Calculated properties

Compound & Symmetry & Functional & Atomic volume [Å^3/atom] \\
\hline
Ag$_2$BeSiSe$_4$ & I$\bar{4}$ & r²SCAN+rVV10 & 22.0 \\
Ba$_3$Ge$_2$N$_4$ & C2/m & r2SCAN & 19.6 \\
Y-Pt-Pb compound YPtPb & P$\bar{6}$2m & PBEsol & 22.1 \\
Ni-Al-Sn compound Ni$_8$Al$_7$Sn$_2$ & P$\bar{3}$m1 & r2SCAN & 13.1 \\